Computed values

DFT (r2SCAN) gives MnPdP [Pmmn] (spins up-up-down-down) a largest local magnetic moment (spin contribution) of 2.233 μ_B.
SevenNet-l3i5 (machine-learned potential) gives niobium subcarbide [P-3m1] a G_VRH of 77.13 GPa, a VRH-averaged elastic modulus E of 205.6 GPa, a C11 of 309.5 GPa, a C12 of 116.0 GPa, a C13 of 154.0 GPa and a C33 of 401.2 GPa.
DFT (PBEsol) predicts that Na3SeH [Pm-3m] has a volume of 18 Å3/atom.
hybrid DFT (HSE06) gives LaCe2Sn3Bi6 [C2/m] (ε = +3% along [010], all other strain components zero) a density of states within about 0.4 eV of the Fermi energy of 0.740 states/eV per atom.
r²SCAN+SOC gives ScBiS2 [C2/c] a computed bandgap energy of 0.0 eV.
DFT (PBEsol) gives CsBiTe2 [R3m] a computed E_g (direct) of 1.266 eV.
TASK predicts that Ca4Sb2S [I-42d] ((001) biaxial strain, ε = +1%) has a computed E_g (direct) of 2.300 eV.
DFT (r2SCAN) gives Ba2Ni3P3 [Immm] (remark: doubtful) a largest local magnetic moment (spin contribution) of 0.120 μ_B.
optB86b-vdW gives TiNbN [P4/nmm] a density of states within about 0.2 eV of the Fermi energy of 0.529 states/eV per atom.
PET-OMat-S (machine-learned potential) predicts that MgLa2Cu3Al4 [P-4m2] (-2.4% biaxial strain in the (100) plane) has a volume of 19 Å3/atom.
PET-OMat-S (machine-learned potential) gives Mo2W7 [P-3m1] a lowest zone-center optical phonon frequency (negative if imaginary) of 108.2 cm-1.
DFT (PBEsol) predicts that TaRh6Ga [P4/mmm] has a computed bandgap energy of 0.0 eV.
DFT (PBEsol) gives ScCr2Si2 [I4/mmm] (remark: not the ground state; doubtful) a degree of spin polarisation around E_F of 41.41 %.
hybrid DFT (HSE06) predicts that Hg2Cd3Se4Te [Imm2] ((100) biaxial strain, ε = -2%) has a computed bandgap energy of 0.5 eV.
DFT (r2SCAN) gives Cu2Ga4AsPSe4 [C222] an average electron effective mass of 0.07 m_0.
DFT (PBEsol) gives Mn3FeCo2Ni6 [Pmm2] (keeping the Mn3FePt2Ni6 lattice) a mean nearest-neighbor separation of 2.510 Å and an average Co-site bond length (12 nearest neighbors) of 2.543 Å.
OFR2 predicts that GeBi2Se4 [R-3m] ((0001) biaxial strain, ε = -0.8%) has a computed bandgap energy of 0.0 eV.
DFT (r2SCAN) gives Hf2O3 [C2/m] (-1.5% uniaxial strain along [010]) a volume of 13 Å3/atom.
vdW-DF3-opt2 gives monoclinic digallium triselenide (uniaxial strain ∥ [010]: +1%) a computed bandgap energy of 1.0 eV. Experiment gives unstrained Ga2Se3 (β, Cc) a band gap of 1.96 eV (300 K, indirect, electroabsorption).
PET-MAD-S 1.6 (machine-learned potential) predicts that SrGeF [R-3m] (remark: without LO-TO splitting) has a maximum zone-center phonon frequency (no LO-TO splitting) of 285 cm-1.
DFT (PBEsol) predicts that gallium vanadate [Pnc2] has a Debye temperature from elastic constants of 562.2 K.
DFT (PBEsol) predicts that Hg3PbTe4 [P-43m] has a longitudinal wave velocity of the polycrystalline aggregate of 2.417 km/s, a speed of sound (shear waves, polycrystal) of 0.751 km/s and a Debye temperature from elastic constants of 76.00 K.
PET-MAD-S 1.6 (machine-learned potential) predicts that Cu6Hf2TaAs6 [P-31m] has a ΔH_f of -0.4 eV atom⁻¹.
PET-OMAD-S (machine-learned potential) gives HfZr3Mo2Si4 [Amm2] ((001) biaxial strain, ε = +1%) a strain energy per atom of 3.011 meV/atom and a mean in-plane stress σ_∥ (positive = tensile) of 2.866 GPa.
hybrid DFT (HSE06) gives CaPb2Hf3O9 [Cmmm] (at 4.5 GPa) a computed E_g (direct) of 4.311 eV.
DFT (r2SCAN) predicts that PdAu2Zn5 [I4/mmm] (at 12 GPa) has a volumetric strain of -7.151 %.
DFT (PBEsol) predicts that GeO2 [P6322] has a volumetric mass density of 3.292 g/cm^3, a mean nearest-neighbor separation of 1.736 Å, a length of lattice vector a of 5.143 Å, a c-axis lattice parameter of 9.215 Å and an average Ge-site bond length (4 nearest neighbors) of 1.743 Å. Measurements on GeO2 (amorphous) find a density of 3.64 g/cm³.
DFT (PBEsol) predicts that γ-Ge3N4 [Fd-3m] (-2.4% biaxial strain in the (110) plane, other dimensions held) has an average electron effective mass of 0.36 m_0.
DFT (r2SCAN) predicts that tungsten carbide [P63/mmc] has a density of states within about 0.2 eV of the Fermi energy of 0.276 states/eV per atom, a mean Fermi velocity ⟨v_F⟩ of 3.670 10⁵ m/s and an energy difference ΔE with respect to the P4/nmm phase of -220.2 meV/atom.
DFT (PBEsol) gives Pd3Ni4 [Imm2] (spin-paired calculation) a length of lattice vector a of 2.656 Å, a lattice constant b of 3.427 Å, a c-axis lattice parameter of 18.85 Å, a volumetric mass density of 10.72 g/cm^3 and a mean nearest-neighbor separation of 2.496 Å.
MACE-MPA-0 (machine-learned potential) gives Ti3NbFe [C2/m] a bulk modulus B of 142 GPa.
PET-OMat-S (machine-learned potential) gives C4H7BrINTe2 [Cc] (uniaxial strain ∥ [001]: +1%) a volume of 19 Å3/atom.